PBE run on Hf2VO6 (P42/mnm) finished: largest site-resolved magnetic moment = 0.80 μ_B, Js = 0.11 T, min(E_non-FM) − EFM = 4 meV per magnetic atom
DD-RSH-CAM with spin-orbit coupling run on BiAl(BO3)2 (R-3) finished: calculated E_gap = 5.8 eV
r2SCAN+rVV10 run on Rb2Tl2Al3F13 (P21/m) finished: calculated smallest direct band-gap energy Eg,dir = 5.01 eV
r2SCAN+U run on Cs4FeCr2F12 (C2/m) finished: crystal density = 4.83 g/cm^3, energy above the lowest-energy combination of other phases = 33 meV/atom